DFT results

## gas-phase dissociative electron attachment e⁻ + AlMe(OMe)2 → AlMe(OMe)⁻ + OCH3
r2SCAN-D4//ωB97X-D3(BJ) results
remark: not checked against measurements
thermodynamic energy threshold E_thr at 0 K: 3.69 eV

## gas-phase oxidative addition MoCp2 + CH4 → MoH(CH3)Cp2
PBE0-D3(BJ)//ωB97X-D3(BJ) results
remark: the same calculation in ωB97M-V missed its lab check on activation energies
activation enthalpy ΔH‡ at 298 K for the triplet pathway from isolated reactants: 158.4 kJ mol⁻¹